crystal  symmetry  theory  net magnetization [μ_B/atom]
NaGaBr2Cl2  Fmm2  r²SCAN+rVV10  0.00